DFT results

AlSc (No. 221), vacancy-mediated Ru diffusion, begun from Ru on an Sc site and an Sc vacancy, lowest pair configuration with Ru relocated to an Al site by DFT-r2SCAN (remark: this method missed its lab check; the whole cell distorts, so it may depend on the cell's size; may not be converged with the cell's size; an upper bound) → activation energy of diffusion at a fixed vacancy concentration 1.33 eV
trimolybdenum silicide (No. 223), vacancy-mediated Ge diffusion, occupying the Mo lattice site, associated with a missing Mo atom by DFT-r2SCAN (remark: this method missed its lab check; an upper bound) → activation energy of diffusion at a fixed vacancy concentration 1.62 eV
diniobium nitride (No. 162), vacancy-mediated In diffusion, occupying the Nb lattice site, associated with a missing Nb atom by RPBE on r2SCAN geometries (remark: the same calculation in r2SCAN missed its lab check) → activation energy of diffusion at a fixed vacancy concentration 2.84 eV
Al₃Ru₂ (No. 139), vacancy-mediated Pt diffusion, begun from Pt on an Al site and an Al vacancy, lowest pair configuration with Pt relocated to an Ru site by PBEsol on r2SCAN geometries (remark: the same calculation in r2SCAN missed its lab check; an upper bound) → activation energy of diffusion at a fixed vacancy concentration 0.71 eV
N₂TaTi (No. 141), vacancy-mediated Ga diffusion, ordered-alloy cell, substitutional defect at N as a complex with a N monovacancy by DFT-r2SCAN (remark: this method missed its lab check) → activation energy of diffusion at a fixed vacancy concentration 2.39 eV
OsAl (Pm-3m), Sb migration by the vacancy mechanism, on Os's site, paired with a vacancy of Os by optB86b-vdW on r2SCAN geometries (remark: the same calculation in r2SCAN missed its lab check; an upper bound) → activation energy of diffusion at a fixed vacancy concentration 2.75 eV
zirconium nitride (No. 225), vacancy-mediated Bi diffusion, occupying the Zr lattice site, associated with a missing Zr atom by RPBE on r2SCAN geometries (remark: the same calculation in r2SCAN missed its lab check) → activation energy of diffusion at a fixed vacancy concentration 3.65 eV
VN (P-6m2), Zr migration by the vacancy mechanism, on V's site, paired with a vacancy of V by RPBE on r2SCAN geometries (remark: the same calculation in r2SCAN missed its lab check; a structure wasn't relaxed in its final electronic state) → activation energy of diffusion at a fixed vacancy concentration 1.78 eV
tantalum hemicarbide (No. 164), vacancy-mediated Bi diffusion, occupying the Ta lattice site, associated with a missing Ta atom by PBEsol on r2SCAN geometries (remark: the same calculation in r2SCAN missed its lab check) → activation energy of diffusion at a fixed vacancy concentration 2.90 eV
ruthenium monosilicide (No. 221), vacancy-mediated Zn diffusion, occupying the Ru lattice site, associated with a missing Ru atom by optB86b-vdW on r2SCAN geometries (remark: the same calculation in r2SCAN missed its lab check; an upper bound) → activation energy of diffusion at a fixed vacancy concentration 3.31 eV
Ti2N (P42/mnm), V migration by the vacancy mechanism, on Ti's site, paired with a vacancy of Ti by optB86b-vdW on r2SCAN geometries (remark: the same calculation in r2SCAN missed its lab check) → activation energy of diffusion at a fixed vacancy concentration 2.64 eV
niobium nitride (No. 187), vacancy-mediated Li diffusion, occupying the Nb lattice site, associated with a missing Nb atom by RPBE on r2SCAN geometries (remark: the same calculation in r2SCAN missed its lab check) → activation energy of diffusion at a fixed vacancy concentration 1.42 eV
NbC (Fm-3m), Bi migration by the vacancy mechanism, on C's site, paired with a vacancy of C by optB86b-vdW on r2SCAN geometries (remark: the same calculation in r2SCAN missed its lab check) → activation energy of diffusion at a fixed vacancy concentration 3.41 eV
iridium monosilicide (No. 62), vacancy-mediated Ru diffusion, Ir sublattice, paired with V_Ir, lattice parameters b < a < c by PBEsol on r2SCAN geometries (remark: the same calculation in r2SCAN missed its lab check; an upper bound) → activation energy of diffusion at a fixed vacancy concentration 2.92 eV
RuAl (Pm-3m), Pd migration by the vacancy mechanism, starting from Pd on Al's site and a vacancy of Al, whose lowest pair has Pd moved to Ru's site by DFT-r2SCAN (remark: this method missed its lab check; a structure wasn't relaxed in its final electronic state; a lower, disordered structure isn't counted; an upper bound; the vacancy wasn't relaxed in its final electronic state) → activation energy of diffusion at a fixed vacancy concentration 2.84 eV
Al₃Ni₂ (No. 164), vacancy-mediated vanadium diffusion, occupying the Ni lattice site, associated with a missing Ni atom by PBEsol on r2SCAN geometries (remark: the same calculation in r2SCAN missed its lab check; an upper bound) → activation energy of diffusion at a fixed vacancy concentration 1.63 eV
rhodium aluminide (No. 221), vacancy-mediated Os diffusion, begun from Os on an Al site and an Al vacancy, lowest pair configuration with Os relocated to an Rh site by PBEsol on r2SCAN geometries (remark: the same calculation in r2SCAN missed its lab check; an upper bound) → activation energy of diffusion at a fixed vacancy concentration 1.88 eV
RuTi (No. 221), vacancy-mediated Fe diffusion, occupying the Ru lattice site, associated with a missing Ru atom by PBEsol on r2SCAN geometries (remark: the same calculation in r2SCAN missed its lab check; an upper bound) → activation energy of diffusion at a fixed vacancy concentration 4.14 eV
molybdenum mononitride (No. 62), vacancy-mediated La diffusion, replacing molybdenum, paired with a molybdenum vacancy, with b < c < a by DFT-r2SCAN (remark: this method missed its lab check; the perfect host can distort, which makes this less sure; a structure wasn't relaxed in its final electronic state) → activation energy of diffusion at a fixed vacancy concentration 1.57 eV
zirconium carbide (No. 225), vacancy-mediated Ag diffusion, occupying the C lattice site, associated with a missing C atom by optB86b-vdW on r2SCAN geometries (remark: the same calculation in r2SCAN missed its lab check) → activation energy of diffusion at a fixed vacancy concentration 3.23 eV
Ti3SiC2 (P63/mmc), Mo migration by the vacancy mechanism, on Si's site, paired with a vacancy of Si by DFT-r2SCAN (remark: this method missed its lab check) → activation energy of diffusion at a fixed vacancy concentration 1.11 eV
titanium disilicide (No. 70), vacancy-mediated Sc diffusion, on the Ti sublattice, in a pair with one Ti vacancy, cell setting with a < b < c by RPBE on r2SCAN geometries (remark: the same calculation in r2SCAN missed its lab check; an upper bound) → activation energy of diffusion at a fixed vacancy concentration 3.57 eV
scandium trialuminide (No. 221), vacancy-mediated Be diffusion, occupying the Al lattice site, associated with a missing Al atom by optB86b-vdW on r2SCAN geometries (remark: the same calculation in r2SCAN missed its lab check) → activation energy of diffusion at a fixed vacancy concentration 1.05 eV
WC (P-6m2), Ca migration by the vacancy mechanism, on W's site, paired with a vacancy of W by PBEsol on r2SCAN geometries (remark: the same calculation in r2SCAN missed its lab check; may not be converged with the cell's size) → activation energy of diffusion at a fixed vacancy concentration 3.01 eV